DFT results

| crystal | symmetry | functional | result |
|---|---|---|---|
| LuCuSn | F-43m | r2SCAN | E_f -0.6 eV/atom |
| LiAgI₂ | P-4m2 | r2SCAN+rVV10 | calculated minimum direct band gap 2.70 eV |
| ordered In₀.₅Al₀.₅N | Pmc2₁ | r2SCAN | ε_∞ (r2SCAN) 5.50 |
| SnAsI | P3m1 | r2SCAN+rVV10 with independent particles and r2SCAN+rVV10's gap, where absorption reaches 1 per μm | photon energy at which the absorption coefficient reaches 1 μm⁻¹ 1.03 eV |
| FePS | P2₁/c | r2SCAN | mean sound velocity (Debye average) 5.82 km/s; max. P-wave velocity V_P over all directions 9.17 km/s; minimum sound velocity over all directions 4.68 km/s; longitudinal acoustic impedance of the polycrystalline aggregate 41.8 MRayl; κ_min (Cahill, 300 K) 1.41 W m-1 K-1 |
| Na3O(N3) | R-3m | HSE06 | calculated bandgap energy 3.7 eV |
| TiZnAl₂ | P4/mmm | linear response in r2SCAN | total EPC strength 0.15 |
| InGa3Se4 | Pm | r2SCAN+rVV10 | crystal density 5.16 g/cm³; formation energy with respect to competing phases 13 meV/atom; E_coh 3.48 eV/atom |
| NaAs₄O₆Br | P-31m | r2SCAN+rVV10 | E_f -1.4 eV/atom |
| ordered WSe₁.₅S₀.₅ | P-6m2 | r2SCAN+D4 | mean atomic volume 21 A^3/atom |
| Cs₃PtAu₂ | P6₃/mmc | PBEsol | net magnetization 0.0 μ_B/atom |
| cubic RbCaF₃ | - | r2SCAN | net magnetization 0.0 μ_B/atom |